Computed values

When Ba4As3 (I-43d) (face: (1 0 0)) is calculated with a learned potential, on slabs that it relaxed and DFT didn't, the weighted surface energy ⟨γ⟩ from the Wulff construction (slabs optimised with an ML potential, not with DFT) is 0.45 J/m², the Wulff area fraction of the main facet family from slabs relaxed with a machine-learning potential but not with DFT is 50 %, the flatness of the Wulff polyhedron based on surface slabs relaxed only with a machine-learned force field is 1, the elongation of the Wulff construction from slabs optimized with a machine learning interatomic potential but not with DFT is 1, the sphericity of the equilibrium crystal shape from slabs relaxed with a machine-learning potential rather than DFT is 0.92 and the proportion of the equilibrium habit covered by {100} faces, based on MLP-relaxed slabs without DFT re-relaxation is 50 %. When BSe (P-62c) (anion: Se) is calculated with r2SCAN+rVV10, the ΔE_rxn for hydrolytic decomposition yielding H2Se is -1.17 eV per H₂O. When Li2PrNdTe4 (P2/m) is calculated with the study of doping limits (r2SCAN, against HSE06's band edges), the n-type pinning energy below the CBM is -0.69 eV. When wurtzite AlN (P6_3mc) is calculated with HSEsol, the calculated energy band gap is 5.7 eV. Experiment gives it a band gap of 6.2 eV (2H, 300 K). We ran r2SCAN+rVV10 on the (101) surface of Cs3In2AlTe6 (I4/mcm) and found that its surface energy per unit area is 0.3 J/m². When Ba2Y(CO3)2F3 (Pbcn) is calculated with DFT (r2SCAN), the D_calc is 4.62 g/cm^3, the energy relative to competing phases is -13 meV atom⁻¹ and the atomization energy per atom is 6.13 eV atom⁻¹. When CuAl3O6 (R-3) is calculated with DFT (r2SCAN), the B_0 is 240 GPa. We ran DFT (r2SCAN) on the SrPd2Sn(10-12) surface (P6_3/mmc) and found that its surface energy per unit area is 0.9 J/m².